Calculated properties

crystal & system & theory & remark & energy of the final state relative to the neutral passivated site alone and a hole at the valence edge of Si [eV] \\
\hline
N dangling bond (backed by two Si) near the interface of Si₃N₄ on Si(001) & 0.1 Å into the Si from interface 2, total charge +1, reaction: N-H → bare N + H in a nearby bond & HISS & one path at one site in one model; the products have a lower arrangement; not checked against measurements & 2.61 \\
a Si dangling bond (backed by three Si) near the interface of Si2N2O on Si(001) & 1.0 Å into the Si from interface 2, total charge +1, reaction: Si-H → bare Si + H in a nearby bond & HISS & one path at one site in one model; the products have a lower arrangement; the same calculation in HSE06 missed its lab check & 1.53 \\
Si(001)/Si₄O₅N₂ interface & Si dangling bond (backed by three Si, a centre of the Pb family) near the interface, 0.9 Å into the Si from interface 1, total charge +1, reaction: Si-H → bare Si + H in a nearby bond & HISS & one path at one site in one model; the products have a lower arrangement; the same calculation in HSE06 missed its lab check & 1.53 \\